Computed values

formula, symmetry, functional, remark, heat of formation [eV atom⁻¹]
NaInSiF6, P312, DFT (LDA), doubtful: it includes the strain energy of another functional's geometry, -2.95
Ag2 Hg1 S2 Se2 Si1, "C2, No. 5", DFT-PBEsol, -, -0.29
CaCu2As2, P-3m1, DFT-PBEsol, -, -0.42
Sn2 Ta1 V1, "Imm2, No. 44", rev-vdW-DF2, doubtful: it includes the strain energy of another functional's geometry, 0.02
GaGeSb, R-3m, DFT-PBEsol, -, 0.00
Cs1 Sc1 Se1 Te1, "R3m, No. 160", MACE-MPA-0 (machine-learned potential), -, -1.41
Se2 Sn1 Te2 V1, "P3m1, No. 156", DFT-HSE06, doubtful: it includes the strain energy of another functional's geometry, -0.28
Hg2 Mg4 S5 Te1, "P1, No. 1", DFT-PBEsol, -, -0.92
Al1 Ga2 Hf1, "I4/mmm, No. 139", DFT (LDA), -, -0.41
Ga1 Zn1 Zr1, "C2/m, No. 12", DFT-r2SCAN, -, -0.56
Ge4 Mn3 S3 Se4, "R3m, No. 160", DFT-PBEsol, not the ground state, -0.26
Rh3Co, Pm-3m, TPSS, -, 0.05